DFT results

Formula  Method  Remark  Result  measured
trigonal La$_2$O$_2$S (0001) contacted by monoclinic Pt$_3$Si (110)  r2SCAN+rVV10 with HSE06 band edges  this method failed a lab check: a barrier's change between two metals on one substrate  n-type Schottky barrier 1.88 eV; p-type Schottky barrier 2.21 eV  -
R32 Ni3Se2(01-12) on P-421m BaTe3(100)  r2SCAN+rVV10 with HSE06 band edges  this method failed a lab check: a barrier's change between two metals on one substrate  n-type Schottky barrier 0.749 eV; p-type Schottky barrier 0.634 eV  -
cubic Xe (111) contacted by hexagonal AuSn (0001)  r2SCAN+rVV10 with HSE06 band edges  this method failed a lab check: a barrier's change between two metals on one substrate  n-type Schottky barrier 3.24 eV; p-type Schottky barrier 3.73 eV  -
I41/amd MoB(001) on F-43m SiGe(110)  r2SCAN+rVV10 with HSE06 band edges  this method failed a lab check: a barrier's change between two metals on one substrate  n-type Schottky barrier 0.327 eV; p-type Schottky barrier 0.681 eV  -
Im-3m Nb(110) on P42/mnm Bi2MgO6(100)  r2SCAN+rVV10 with HSE06 band edges  this method failed a lab check: a barrier's change between two metals on one substrate  n-type Schottky barrier -1.06 eV; p-type Schottky barrier 2.13 eV  -
monoclinic Al$_2$O$_3$ (100) contacted by cubic YPt$_3$ (100)  r2SCAN+rVV10 with HSE06 band edges  this method failed a lab check: a barrier's change between two metals on one substrate  n-type Schottky barrier 2.60 eV; p-type Schottky barrier 4.04 eV  -
monoclinic InGa$_3$N$_4$ (010) [wurtzite (11-20)] contacted by face-centered cubic Ag (110)  r2SCAN+rVV10 with HSE06 band edges  this method failed a lab check: a barrier's change between two metals on one substrate  n-type Schottky barrier 0.439 eV; p-type Schottky barrier 1.75 eV  -
Ti/GaP (001) stack  r2SCAN with HSE06 band edges  this method failed a lab check: a barrier's change between two contacts on one III–V crystal; this method failed a lab check: a barrier's change between two nitrides or other such compounds on Si or Ge  n-type Schottky barrier 1.06 eV; p-type Schottky barrier 1.18 eV  Ti on GaP: Schottky barrier for electrons = 1.12 eV (300 K, n-type), Schottky barrier for holes = 1.03 eV ((110) face, laterally homogeneous, image-force corrected, I/V)
Ti (0001)/ML WSe$_2$ junction  r2SCAN+rVV10 with HSE06 band edges  this method failed a lab check: a barrier's change between two contacts, against spectra  n-type Schottky barrier 0.747 eV; p-type Schottky barrier 1.00 eV  -
monoclinic PbTi$_3$O$_7$ (001) contacted by fcc Cu (111)  r2SCAN+rVV10 with HSE06 band edges  this method failed a lab check: a barrier's change between two metals on one substrate  n-type Schottky barrier 0.843 eV; p-type Schottky barrier 2.44 eV  -
cubic CdTe (100) contacted by cubic TiN (100)  r2SCAN+rVV10 with HSE06 band edges  this method failed a lab check: a barrier's change between two metals on one substrate  n-type Schottky barrier -0.160 eV; p-type Schottky barrier 1.45 eV  -
Lu$_3$Si$_5$/Ge (110) stack  r2SCAN with HSE06 band edges  -  n-type Schottky barrier 0.367 eV; p-type Schottky barrier 0.285 eV  -
trirutile ZnSb$_2$O$_6$ (100) contacted by face-centered cubic Ag (100)  r2SCAN+rVV10 with HSE06 band edges  this method failed a lab check: a barrier's change between two metals on one substrate  n-type Schottky barrier -0.116 eV; p-type Schottky barrier 2.93 eV  -
Nb(110) on ZrO2(110) (polar orthorhombic hafnia structure)  r2SCAN+rVV10 with HSE06 band edges  -  n-type Schottky barrier 1.48 eV  -
cubic RbF (100) contacted by TiSi$_2$ (010) [Cmcm]  r2SCAN+rVV10 with HSE06 band edges  this method failed a lab check: a barrier's change between two metals on one substrate  n-type Schottky barrier 2.12 eV; p-type Schottky barrier 5.62 eV  -
SnSe (010) [Cmcm] contacted by orthorhombic Ni$_3$B (010)  r2SCAN+rVV10 with HSE06 band edges  this method failed a lab check: a barrier's change between two metals on one substrate  n-type Schottky barrier -0.0711 eV; p-type Schottky barrier 0.561 eV  -
La on InAlAs2(110)  r2SCAN with HSE06 band edges  this method failed a lab check: a barrier's change between two contacts on one III–V crystal; this method failed a lab check: a barrier's change between two nitrides or other such compounds on Si or Ge  n-type Schottky barrier 0.406 eV; p-type Schottky barrier 0.954 eV  -
Co/InGaAs$_2$ (001) stack  r2SCAN with HSE06 band edges  this method failed a lab check: a barrier's change between two contacts on one III–V crystal; this method failed a lab check: a barrier's change between two nitrides or other such compounds on Si or Ge  n-type Schottky barrier 0.0700 eV; p-type Schottky barrier 0.449 eV  -
scheelite-structured CaWO$_4$ (112)/Os (0001) interface  r2SCAN+rVV10 with HSE06 band edges  -  n-type Schottky barrier 1.50 eV  -
Sb (0001)/ML MoS$_2$ junction  r2SCAN+rVV10 with HSE06 band edges  this method failed a lab check: a barrier's change between two contacts, against spectra  n-type Schottky barrier 0.201 eV; p-type Schottky barrier 1.88 eV  -
hexagonal AlN (10-10) contacted by tetragonal Ti$_5$Se$_4$ (100), coincidence cell 2  r2SCAN+rVV10 with HSE06 band edges  this method failed a lab check: a barrier's change between two metals on one substrate  n-type Schottky barrier 2.68 eV; p-type Schottky barrier 2.97 eV  -
K/SiGe (110) stack  r2SCAN with HSE06 band edges  this method failed a lab check: a barrier's change between two contacts on one III–V crystal; this method failed a lab check: a barrier's change between two nitrides or other such compounds on Si or Ge  n-type Schottky barrier 0.793 eV; p-type Schottky barrier 0.241 eV  -
Fm-3m Cu(111) on C2/c Y2GeO5(20-1), fit 3  r2SCAN+rVV10 with HSE06 band edges  this method failed a lab check: a barrier's change between two metals on one substrate  n-type Schottky barrier 1.96 eV; p-type Schottky barrier 3.90 eV  -
rhombohedral AgInO$_2$ (01-12) contacted by orthorhombic YSi (111)  r2SCAN+rVV10 with HSE06 band edges  this method failed a lab check: a barrier's change between two metals on one substrate  n-type Schottky barrier -0.372 eV; p-type Schottky barrier 1.99 eV  -
monoclinic As$_2$S$_3$ (010) contacted by α-Al (100)  r2SCAN+rVV10 with HSE06 band edges  this method failed a lab check: a barrier's change between two metals on one substrate  n-type Schottky barrier 1.44 eV; p-type Schottky barrier 1.27 eV  -
P-6m2 WN(10-10) on P21/c Ag2SiS3(001)  r2SCAN+rVV10 with HSE06 band edges  this method failed a lab check: a barrier's change between two metals on one substrate  n-type Schottky barrier 1.77 eV; p-type Schottky barrier 0.742 eV  -
Ru on GaSb(110)  r2SCAN with HSE06 band edges  this method failed a lab check: a barrier's change between two contacts on one III–V crystal; this method failed a lab check: a barrier's change between two nitrides or other such compounds on Si or Ge  n-type Schottky barrier 0.275 eV; p-type Schottky barrier 0.263 eV  -
orthorhombic Si$_2$CN$_4$ (100) contacted by tetragonal Ta$_5$Si$_3$ (110)  r2SCAN+rVV10 with HSE06 band edges  this method failed a lab check: a barrier's change between two metals on one substrate  n-type Schottky barrier 3.09 eV; p-type Schottky barrier 2.67 eV  -
Fm-3m Ag(110) on P21/c As2Se3(010), fit 2  r2SCAN+rVV10 with HSE06 band edges  this method failed a lab check: a barrier's change between two metals on one substrate  n-type Schottky barrier 0.753 eV; p-type Schottky barrier 1.21 eV  -
cubic C (100) contacted by CaF2-type NiSi$_2$ (110), coincidence cell 3  r2SCAN+rVV10 with HSE06 band edges  this method failed a lab check: a barrier's change between two metals on one substrate  n-type Schottky barrier 4.47 eV; p-type Schottky barrier 0.836 eV  -
Tl (0001)/ML MoSi$_2$N$_4$ junction  r2SCAN+rVV10 with HSE06 band edges  this method failed a lab check: a barrier's change between two contacts, against spectra  n-type Schottky barrier 0.0604 eV; p-type Schottky barrier 2.32 eV  -
tetragonal CuGaS$_2$ (101) contacted by hexagonal Ta$_2$GaC (0001)  r2SCAN+rVV10 with HSE06 band edges  this method failed a lab check: a barrier's change between two metals on one substrate  n-type Schottky barrier 1.44 eV; p-type Schottky barrier 0.747 eV  -